First-principles data

At the DFT-r2SCAN level, rhombohedral Ca3Ni8Pt (space group R-3m) (remark: the magnetic order is undecided) shows a magnetic moment of 0.3 Bohr magnetons per atom.

According to DFT-r2SCAN, rhombohedral Zr2NiGa3 (space group R-3m) has a magnetic moment of 0.0 Bohr magnetons per atom.

According to DFT-r2SCAN, monoclinic La2PtSi2 (space group C2/m) (remark: the magnetic order is undecided) has a magnetic moment of 0.1 Bohr magnetons per atom.

According to DFT-PBEsol, orthorhombic TaFeGe (space group Pnma) has a magnetic moment of 0.0 Bohr magnetons per atom.

According to DFT-r2SCAN, Fe6CoGe (space group R-3m) has a magnetic moment of 2.1 Bohr magnetons per atom.

According to DFT-r2SCAN, Na5Pb (space group C2/m) has a magnetic moment of 0.0 Bohr magnetons per atom.

According to DFT-HSE06, wurtzite-derived beryllium silicon nitride has a magnetic moment of 0.0 Bohr magnetons per atom.

At the DFT-r2SCAN level, orthorhombic Sc7In3 (space group Immm) (remark: the magnetic order is undecided) shows a magnetic moment of 0.4 Bohr magnetons per atom.